{"formula": "lanthanum-doped ZrO2 in the polar Pca2_1 phase, La on 6.25% of cation sites with compensating V_O on 1.56% of O sites", "case": "(111) film, -1% biaxial strain, Zr30La2O63 SQS cell, homogeneous polarization switching via Pbcm with O crossing the cation planes", "xc": "DFT (PBEsol)", "remark": "not checked against measurements", "switching barrier [meV per formula unit]": 121.9, "energy of the reversed state relative to the start, with the dopants left in place [meV per formula unit]": 7.5, "spontaneous polarization (half the charge switched along c) [μC/cm²]": 64.7}